Computed values

r²SCAN gives ordered In0.75Ga0.25Sb (No. 38) an enthalpy of formation of -0.15 eV atom⁻¹.
r²SCAN+SOC predicts that the (010) surface of PdAu6In2 (C2/m) (8.2 Å film) (remark: doubtful: it includes the strain energy of another functional's geometry) has a specific surface energy of 1.07 J/m^2.
GGA-PBEsol predicts that Ag substituting for Hf in hafnon (HfSiO4) (1 in every 6 substituted) has a ΔE_sub of 14.17 eV.
OFR2 predicts that Cd substituting for In in In2Se (No. 164) (1 in every 18 substituted) (remark: doubtful: it includes the strain energy of another functional's geometry) has a ΔE_sub of -0.09 eV.
HISS+SOC gives a (100)-oriented surface of Ca2CdAsBi (No. 36) (film thickness 8.9 Å) an electron affinity χ of 3.23 eV.
HSE06 predicts that Br substituting for Te (site 3 of 4) in Mg3Zn5Se4Te4 (No. 6) (1 in every 8 substituted) (remark: doubtful: it includes the strain energy of another functional's geometry) has a ΔE_sub of 1.08 eV.
WC gives Ag2Cu (No. 129) a calculated Eg of 0.00 eV.
GGA-PBEsol predicts that Mn substituting for Si in HfPtSi (Pnma) (1 in 8) (remark: doubtful) has a total magnetic moment per cell of 2.923 μB.
HSE06 gives a (10-10)-oriented surface of Ti6Bi2P (No. 189) (film thickness 12.5 Å) a calculated Eg of 0.00 eV.
GGA-PBEsol gives Cu2CoPbSe4 (No. 42) a magnetic moment per atom of 0.25 μ_B/atom.
r²SCAN predicts that a neutral Ba vacancy (8-fold site) in Ba2HgAsSb (P-1) (30-atom cell, from the pure elements) has a formation enthalpy of 4.56 eV.
r²SCAN predicts that Ti6MoFe (No. 69) has a volume per atom of 15.8 Å^3/atom.
HSE06 gives Br substituting for O (site 3 of 8) in SiO2 (No. 1) (1 in every 32 substituted) a calculated E_gap (HOMO-LUMO) of 3.075 eV, a total magnetic moment per cell of 1 μB and a maximum local spin moment of 0.145 μB.
GGA-PBEsol gives a (100)-oriented surface of Si4CGe3 (No. 121) (film thickness 7.9 Å) an electron work function of 4.79 eV.
r²SCAN+SOC gives a (110)-oriented surface of TiNbCN (No. 109) (film thickness 7.7 Å) an electron work function of 3.41 eV.
PET-MAD-S 1.6 (machine-learned potential) predicts that Cd3ZnHgSeTe4 (No. 6) has a volume per atom of 32.6 Å^3/atom.